Simulation summary

| compound | symmetry | case | functional | result |
|---|---|---|---|---|
| rock-salt scandium monoselenide | Fm-3m, no. 225 | (100) surface plane | r2SCAN meta-GGA | surface energy 0.44 J/m2 |
| AlMgBaLiSiN₄ | P4₂, no. 77 | - | HSE06 hybrid DFT | calculated band gap 2.86 eV |
| Ba₃(AsO₄)₂ (barium arsenate) | R-3m, no. 166 | - | DD-RSH-CAM | calculated band gap by DD-RSH-CAM 8.31 eV |
| ZnSc(PO4)F2 | Pna21 | - | HSE06 hybrid DFT | formation energy -2.85 eV/atom |